DFT results

Formula & System & Method & Remark & Smallest bond length d(Zr–O) [Å] & Length of the longest zirconium–oxygen bond [Å] & Zr(surface)-O(adsorbate) bond distance [Å] \\
\hline
bare monoclinic ZrO2(001) & surface Zr atom (bonded to 6 O, and to O of the adsorbate; 1.1 Å below the adsorbate-free surface's top heavy atom) beside reacted MeOH (split into CH3O (on Zr) and H (on O)), coverage 0.93 per nm² & r2SCAN+rVV10 & the surface is metastable, as it has a lower form; other products may be lower & 2.04 & 2.44 & 2.17 \\